Relaxed structures from a DFT study of RuCp2 adsorbed on bare zinc-blende ZnS(110)

They can include metastable forms and reference structures, such as a clean host or a free molecule. Learned potentials proposed many of the starting structures, and made any amorphous part.

A slab (C10H10RuS30Zn30), relaxed in r2SCAN+rVV10 with the first 24 atoms held:
81
Lattice="11.3905 0 0 0 10.7391 0 0 0 29" pbc="T T F"
S 1.899 3.935 5
S 5.695 3.935 5.001
S 9.492 3.935 5
S 1.899 9.304 5
S 5.695 9.304 5.001
S 9.492 9.304 5
Zn 0 5.002 5.55
Zn 3.797 5.002 5.551
Zn 7.594 5.002 5.551
Zn 0 10.371 5.551
Zn 3.797 10.371 5.551
Zn 7.594 10.371 5.551
S 0 1.351 7.039
S 3.797 1.351 7.039
S 7.594 1.351 7.039
Zn 1.899 2.704 6.959
Zn 5.695 2.704 6.959
Zn 9.492 2.704 6.959
S 0 6.721 7.039
S 3.797 6.72 7.039
S 7.594 6.72 7.039
Zn 1.899 8.074 6.959
Zn 5.695 8.073 6.959
Zn 9.492 8.074 6.959
Zn 0.002 0.008 8.941
Zn 7.592 0.007 8.936
S 1.897 3.997 8.933
S 5.695 3.994 8.937
S 9.489 3.994 8.939
Zn 3.798 5.356 8.919
Zn 7.592 5.364 8.931
Zn 11.386 5.359 8.922
S 1.898 9.384 8.92
S 5.696 9.385 8.923
S 9.491 9.385 8.929
Zn 3.796 0.007 8.954
S 7.589 1.353 10.84
S 3.806 6.733 10.788
S 7.584 6.733 10.812
S 11.385 6.738 10.79
S 0.009 1.343 10.855
S 3.788 1.319 10.867
Zn 1.916 2.698 10.906
Zn 5.671 2.686 10.905
Zn 9.497 2.692 10.912
Zn 1.912 8.082 10.877
Zn 5.682 8.107 10.898
Zn 9.484 8.08 10.893
Zn 3.807 5.038 12.28
Zn 7.604 5.018 12.289
Zn 11.375 5.037 12.275
Zn 0.014 10.331 12.318
Zn 7.58 10.356 12.31
Zn 3.757 10.495 12.601
S 1.896 3.999 12.835
S 5.698 3.963 12.854
S 9.497 3.95 12.863
S 1.886 9.228 12.855
S 5.686 9.296 12.861
S 9.483 9.297 12.863
H 3.947 2.058 13.748
H 1.356 1.65 14.411
C 3.579 1.332 14.461
C 2.206 1.176 14.877
H 5.472 0.474 15.328
C 4.398 0.562 15.369
H 4.21 4.755 15.76
C 2.185 0.28 15.984
C 3.529 10.643 16.288
Ru 3.325 2.078 16.483
H 1.637 4.451 16.506
H 1.302 10.676 16.501
C 3.857 4.186 16.607
C 2.495 4.022 17.002
H 3.836 9.971 17.073
C 4.675 3.445 17.514
H 5.751 3.37 17.478
C 2.469 3.176 18.152
C 3.818 2.819 18.469
H 1.588 2.863 18.69
H 4.131 2.191 19.289

A slab (C10H10RuS30Zn30), relaxed in r2SCAN+rVV10 with the first 24 atoms held:
81
Lattice="11.3905 0 0 0 10.7391 0 0 0 29" pbc="T T F"
S 1.899 3.935 5
S 5.695 3.935 5.001
S 9.492 3.935 5
S 1.899 9.304 5
S 5.695 9.304 5.001
S 9.492 9.304 5
Zn 0 5.002 5.55
Zn 3.797 5.002 5.551
Zn 7.594 5.002 5.551
Zn 0 10.371 5.551
Zn 3.797 10.371 5.551
Zn 7.594 10.371 5.551
S 0 1.351 7.039
S 3.797 1.351 7.039
S 7.594 1.351 7.039
Zn 1.899 2.704 6.959
Zn 5.695 2.704 6.959
Zn 9.492 2.704 6.959
S 0 6.721 7.039
S 3.797 6.72 7.039
S 7.594 6.72 7.039
Zn 1.899 8.074 6.959
Zn 5.695 8.073 6.959
Zn 9.492 8.074 6.959
Zn 0.001 0.007 8.935
Zn 3.802 0.008 8.94
S 1.899 3.994 8.938
S 5.696 3.996 8.934
S 9.495 3.994 8.936
Zn 0.001 5.364 8.929
Zn 3.796 5.359 8.923
Zn 7.597 5.356 8.919
S 1.901 9.385 8.929
S 5.697 9.383 8.921
S 9.495 9.385 8.923
Zn 7.595 0.007 8.954
S 0 1.353 10.839
S 3.798 6.737 10.792
S 7.606 6.732 10.789
S 11.387 6.734 10.809
S 3.811 1.343 10.855
S 7.591 1.318 10.868
Zn 1.908 2.692 10.912
Zn 5.719 2.697 10.906
Zn 9.473 2.687 10.903
Zn 1.897 8.08 10.892
Zn 5.713 8.084 10.88
Zn 9.484 8.104 10.895
Zn 0.02 5.02 12.287
Zn 3.79 5.035 12.277
Zn 7.61 5.038 12.281
Zn 3.817 10.333 12.318
Zn 11.383 10.355 12.308
Zn 7.565 10.495 12.604
S 5.701 3.995 12.838
S 1.911 3.95 12.863
S 9.504 3.966 12.851
S 5.69 9.233 12.857
S 1.896 9.297 12.863
S 9.492 9.291 12.859
H 7.816 2.041 13.752
H 5.223 1.649 14.419
C 7.445 1.319 14.467
C 6.071 1.173 14.888
H 9.334 0.455 15.336
C 8.261 0.551 15.379
H 8.201 4.715 15.769
C 6.048 0.285 16
C 7.391 10.643 16.303
H 5.595 4.509 16.427
Ru 7.199 2.08 16.485
H 5.164 10.689 16.521
C 7.799 4.169 16.609
C 6.419 4.056 16.957
H 7.696 9.973 17.092
H 9.632 3.299 17.553
C 8.559 3.411 17.55
C 6.325 3.223 18.113
C 7.648 2.824 18.48
H 5.415 2.945 18.622
H 7.91 2.194 19.316

A slab (C10H10RuS30Zn30), relaxed in r2SCAN+rVV10 with the first 24 atoms held:
81
Lattice="11.3905 0 0 0 10.7391 0 0 0 29" pbc="T T F"
S 1.899 3.935 5
S 5.695 3.935 5.001
S 9.492 3.935 5
S 1.899 9.304 5
S 5.695 9.304 5.001
S 9.492 9.304 5
Zn 0 5.002 5.55
Zn 3.797 5.002 5.551
Zn 7.594 5.002 5.551
Zn 0 10.371 5.551
Zn 3.797 10.371 5.551
Zn 7.594 10.371 5.551
S 0 1.351 7.039
S 3.797 1.351 7.039
S 7.594 1.351 7.039
Zn 1.899 2.704 6.959
Zn 5.695 2.704 6.959
Zn 9.492 2.704 6.959
S 0 6.721 7.039
S 3.797 6.72 7.039
S 7.594 6.72 7.039
Zn 1.899 8.074 6.959
Zn 5.695 8.073 6.959
Zn 9.492 8.074 6.959
S 1.898 4.016 8.929
S 5.695 4.015 8.918
S 9.494 4.017 8.923
Zn -0.001 5.377 8.935
Zn 3.799 5.378 8.942
S 1.895 9.363 8.939
S 5.694 9.366 8.932
S 9.493 9.362 8.938
Zn 3.792 10.726 8.921
Zn 7.597 10.724 8.918
Zn 11.389 10.733 8.931
Zn 7.594 5.377 8.955
S 3.789 1.368 10.785
S 7.606 1.363 10.785
S 11.382 1.363 10.812
S 11.387 6.723 10.84
Zn 1.891 2.712 10.893
Zn 5.709 2.707 10.869
Zn 9.481 2.739 10.898
S 3.809 6.711 10.859
S 7.585 6.686 10.871
Zn 1.905 8.06 10.913
Zn 5.715 8.069 10.906
Zn 9.468 8.054 10.906
Zn 3.814 4.959 12.321
Zn 11.377 4.988 12.31
Zn 0.012 10.386 12.289
Zn 3.781 10.41 12.273
Zn 7.61 10.412 12.28
Zn 7.547 5.117 12.601
S 5.681 3.844 12.848
S 5.696 9.377 12.83
S 1.89 3.928 12.864
S 9.483 3.928 12.862
S 1.906 9.32 12.863
S 9.496 9.331 12.856
H 7.781 7.386 13.785
H 5.146 7.073 14.318
C 7.351 6.667 14.47
C 5.953 6.56 14.818
H 9.162 5.718 15.414
C 8.092 5.852 15.405
C 5.843 5.653 15.91
H 8.273 9.962 15.911
C 7.154 5.22 16.272
H 5.606 9.929 16.294
H 4.923 5.34 16.379
Ru 7.027 7.399 16.486
C 7.752 9.441 16.699
C 6.338 9.42 16.901
H 7.396 4.526 17.062
C 8.356 8.627 17.704
H 9.413 8.442 17.817
C 6.068 8.589 18.031
H 5.093 8.371 18.439
C 7.316 8.098 18.527
H 7.448 7.447 19.378

A slab (C10H10RuS30Zn30), relaxed in r2SCAN+rVV10 with the first 24 atoms held:
81
Lattice="11.3905 0 0 0 10.7391 0 0 0 29" pbc="T T F"
S 1.899 3.935 5
S 5.695 3.935 5.001
S 9.492 3.935 5
S 1.899 9.304 5
S 5.695 9.304 5.001
S 9.492 9.304 5
Zn 0 5.002 5.55
Zn 3.797 5.002 5.551
Zn 7.594 5.002 5.551
Zn 0 10.371 5.551
Zn 3.797 10.371 5.551
Zn 7.594 10.371 5.551
S 0 1.351 7.039
S 3.797 1.351 7.039
S 7.594 1.351 7.039
Zn 1.899 2.704 6.959
Zn 5.695 2.704 6.959
Zn 9.492 2.704 6.959
S 0 6.721 7.039
S 3.797 6.72 7.039
S 7.594 6.72 7.039
Zn 1.899 8.074 6.959
Zn 5.695 8.073 6.959
Zn 9.492 8.074 6.959
S 1.899 4.016 8.918
S 5.697 4.017 8.922
S 9.492 4.016 8.93
Zn 0.003 5.378 8.941
Zn 7.594 5.377 8.936
S 1.898 9.364 8.934
S 5.696 9.36 8.939
S 9.491 9.362 8.938
Zn 3.8 10.723 8.918
Zn 7.593 10.732 8.93
Zn 11.388 10.725 8.921
Zn 3.797 5.379 8.958
S 3.809 1.362 10.785
S 7.587 1.361 10.812
S 11.386 1.367 10.787
S 7.591 6.723 10.84
Zn 1.913 2.708 10.87
Zn 5.686 2.734 10.891
Zn 9.487 2.71 10.893
S 0.012 6.712 10.857
S 3.79 6.686 10.877
Zn 1.919 8.067 10.91
Zn 5.672 8.054 10.909
Zn 9.5 8.061 10.913
Zn 0.018 4.961 12.321
Zn 7.584 4.986 12.308
Zn 3.813 10.412 12.281
Zn 7.606 10.385 12.291
Zn 11.378 10.408 12.276
Zn 3.755 5.112 12.601
S 1.885 3.846 12.849
S 1.901 9.374 12.835
S 5.691 3.921 12.854
S 9.486 3.927 12.864
S 5.699 9.331 12.859
S 9.501 9.32 12.864
H 3.971 7.4 13.845
H 1.343 7.115 14.416
C 3.539 6.656 14.502
C 2.147 6.555 14.868
H 5.346 5.611 15.354
C 4.279 5.766 15.37
C 2.036 5.583 15.903
H 4.457 9.876 16.122
C 3.343 5.098 16.212
H 1.117 5.26 16.368
Ru 3.272 7.257 16.572
H 1.823 9.78 16.685
C 3.995 9.285 16.898
H 3.582 4.349 16.95
C 2.599 9.231 17.194
H 5.736 8.218 17.816
C 4.673 8.399 17.791
C 2.413 8.308 18.269
C 3.695 7.794 18.638
H 1.47 8.046 18.724
H 3.889 7.078 19.421

A slab (C10H10RuS30Zn30), relaxed in r2SCAN+rVV10 with the first 24 atoms held:
81
Lattice="11.3905 0 0 0 10.7391 0 0 0 29" pbc="T T F"
S 1.899 3.935 5
S 5.695 3.935 5.001
S 9.492 3.935 5
S 1.899 9.304 5
S 5.695 9.304 5.001
S 9.492 9.304 5
Zn 0 5.002 5.55
Zn 3.797 5.002 5.551
Zn 7.594 5.002 5.551
Zn 0 10.371 5.551
Zn 3.797 10.371 5.551
Zn 7.594 10.371 5.551
S 0 1.351 7.039
S 3.797 1.351 7.039
S 7.594 1.351 7.039
Zn 1.899 2.704 6.959
Zn 5.695 2.704 6.959
Zn 9.492 2.704 6.959
S 0 6.721 7.039
S 3.797 6.72 7.039
S 7.594 6.72 7.039
Zn 1.899 8.074 6.959
Zn 5.695 8.073 6.959
Zn 9.492 8.074 6.959
Zn 7.588 0.007 8.94
Zn 11.388 0.007 8.935
S 1.896 3.994 8.936
S 5.694 3.995 8.935
S 9.49 3.994 8.938
Zn 3.794 5.355 8.919
Zn 7.593 5.359 8.924
Zn 11.388 5.361 8.927
S 1.895 9.386 8.919
S 5.693 9.383 8.922
S 9.489 9.385 8.929
Zn 3.796 0.007 8.955
S 11.389 1.353 10.838
S 0 6.731 10.807
S 3.785 6.732 10.788
S 7.59 6.737 10.795
S 3.798 1.317 10.87
S 7.579 1.343 10.854
Zn 1.917 2.686 10.903
Zn 5.671 2.695 10.908
Zn 9.481 2.692 10.911
Zn 1.904 8.099 10.885
Zn 5.676 8.088 10.886
Zn 9.491 8.078 10.893
Zn 3.78 5.038 12.28
Zn 7.598 5.034 12.279
Zn 11.37 5.018 12.286
Zn 7.573 10.336 12.321
Zn 0.004 10.351 12.302
Zn 3.822 10.494 12.607
S 5.688 3.994 12.839
S 1.895 9.284 12.847
S 9.479 3.95 12.863
S 1.886 3.965 12.852
S 5.7 9.238 12.864
S 9.492 9.296 12.863
H 3.588 2.047 13.763
C 3.953 1.316 14.474
H 6.161 1.717 14.522
C 5.312 1.2 14.942
H 2.061 0.362 15.243
C 3.128 0.49 15.328
H 3.126 4.669 15.83
C 5.323 0.277 16.026
C 3.985 10.58 16.264
Ru 4.085 2.013 16.525
H 6.197 10.695 16.571
C 3.453 4.091 16.681
H 5.66 4.457 16.726
H 3.673 9.874 17.018
C 4.795 3.973 17.153
H 1.55 3.163 17.407
C 2.617 3.285 17.512
C 4.791 3.09 18.276
C 3.444 2.665 18.498
H 5.652 2.798 18.857
H 3.111 1.996 19.277
